Computed values

NaTlCa2F8 (Pmmm)
functional: r2SCAN shifted to the HSE06 gap
direct absorption onset at α = 1 μm⁻¹: 5.21 eV
theoretical absorption onset relative to the band gap: 0.90 eV
direct absorption onset at α = 10 μm⁻¹: 6.08 eV
coefficient of direct absorption for 589 nm light: 0.00 per μm
maximum theoretical PV efficiency for a 0.5-micrometer-thick absorber (direct absorption only): 0.0 %

In3O3(PO4) (R3m)
functional: r2SCAN shifted to the HSE06 gap
direct absorption onset at α = 1 μm⁻¹: 4.11 eV
theoretical absorption onset relative to the band gap: 0.27 eV
direct absorption onset at α = 10 μm⁻¹: 5.24 eV
coefficient of direct absorption for 589 nm light: 0.00 per μm
maximum theoretical PV efficiency for a 0.5-micrometer-thick absorber (direct absorption only): 0.0 %

RbH2I3O9 (P1)
functional: r2SCAN shifted to the HSE06 gap
direct absorption onset at α = 1 μm⁻¹: 4.85 eV
theoretical absorption onset relative to the band gap: 0.01 eV
direct absorption onset at α = 10 μm⁻¹: 4.93 eV
coefficient of direct absorption for 589 nm light: 0.00 per μm
maximum theoretical PV efficiency for a 0.5-micrometer-thick absorber (direct absorption only): 0.0 %

Sr6HoSc(BO3)6 (R-3)
functional: r2SCAN shifted to the HSE06 gap
remark: 4f levels left out
direct absorption onset at α = 1 μm⁻¹: 6.64 eV
theoretical absorption onset relative to the band gap: 0.08 eV
direct absorption onset at α = 10 μm⁻¹: 6.82 eV
coefficient of direct absorption for 589 nm light: 0.00 per μm
maximum theoretical PV efficiency for a 0.5-micrometer-thick absorber (direct absorption only): 0.0 %

C4H16Ga2MnN4S4 (C2/c)
functional: r2SCAN+rVV10 shifted to the HSE06 gap
direct absorption onset at α = 1 μm⁻¹: 4.21 eV
theoretical absorption onset relative to the band gap: 0.09 eV
direct absorption onset at α = 10 μm⁻¹: 6.02 eV
coefficient of direct absorption for 589 nm light: 0.00 per μm
maximum theoretical PV efficiency for a 0.5-micrometer-thick absorber (direct absorption only): 0.0 %

Sn3PS4Cl3 (R3)
functional: r2SCAN+rVV10 shifted to the HSE06 gap
direct absorption onset at α = 1 μm⁻¹: 3.42 eV
theoretical absorption onset relative to the band gap: 0.31 eV
direct absorption onset at α = 10 μm⁻¹: 3.45 eV
coefficient of direct absorption for 589 nm light: 0.00 per μm
maximum theoretical PV efficiency for a 0.5-micrometer-thick absorber (direct absorption only): 1.4 %

NaUCl5 (C2/c)
functional: r2SCAN+U shifted to the HSE06 gap
direct absorption onset at α = 1 μm⁻¹: 4.50 eV
theoretical absorption onset relative to the band gap: 1.15 eV
direct absorption onset at α = 10 μm⁻¹: 4.82 eV
coefficient of direct absorption for 589 nm light: 0.00 per μm
maximum theoretical PV efficiency for a 0.5-micrometer-thick absorber (direct absorption only): 0.2 %

Sr3AlN3 (P2_1/c)
functional: r2SCAN shifted to the HSE06 gap
direct absorption onset at α = 1 μm⁻¹: 3.20 eV
theoretical absorption onset relative to the band gap: 0.35 eV
direct absorption onset at α = 10 μm⁻¹: 3.48 eV
coefficient of direct absorption for 589 nm light: 0.00 per μm
maximum theoretical PV efficiency for a 0.5-micrometer-thick absorber (direct absorption only): 2.5 %

Li4Ge5O12 (P-1)
functional: r2SCAN shifted to the HSE06 gap
direct absorption onset at α = 1 μm⁻¹: 5.30 eV
theoretical absorption onset relative to the band gap: 0.22 eV
direct absorption onset at α = 10 μm⁻¹: 6.33 eV
coefficient of direct absorption for 589 nm light: 0.00 per μm
maximum theoretical PV efficiency for a 0.5-micrometer-thick absorber (direct absorption only): 0.0 %

Mg3ReH7 (P63/mmc)
functional: r2SCAN shifted to the HSE06 gap
direct absorption onset at α = 1 μm⁻¹: 3.79 eV
theoretical absorption onset relative to the band gap: 0.13 eV
direct absorption onset at α = 10 μm⁻¹: 3.96 eV
coefficient of direct absorption for 589 nm light: 0.00 per μm
maximum theoretical PV efficiency for a 0.5-micrometer-thick absorber (direct absorption only): 0.3 %

SrSnTeO6 (P312)
functional: r2SCAN shifted to the HSE06 gap
direct absorption onset at α = 1 μm⁻¹: 5.16 eV
theoretical absorption onset relative to the band gap: 0.57 eV
direct absorption onset at α = 10 μm⁻¹: 5.62 eV
coefficient of direct absorption for 589 nm light: 0.00 per μm
maximum theoretical PV efficiency for a 0.5-micrometer-thick absorber (direct absorption only): 0.0 %

Ni2Ge3O8 (C2/m)
functional: r2SCAN+U shifted to the HSE06 gap
direct absorption onset at α = 1 μm⁻¹: 4.58 eV
theoretical absorption onset relative to the band gap: 0.40 eV
direct absorption onset at α = 10 μm⁻¹: 5.41 eV
coefficient of direct absorption for 589 nm light: 0.00 per μm
maximum theoretical PV efficiency for a 0.5-micrometer-thick absorber (direct absorption only): 0.0 %